gaseous GaI3⁻, doublet, anion of: gallium triiodide
functional: ωB97X-D3(BJ)
r(Ga-I) (center to ligand): 2.596 Å
I-Ga-I bond angle (min.): 108 °
widest I–Ga–I angle: 109 °

gaseous GaI2⁺, singlet, cation of: gallium diiodide
functional: ωB97X-D3(BJ)
r(Ga-I) (center to ligand): 2.346 Å
bond angle ∠(I–Ga–I): 180 °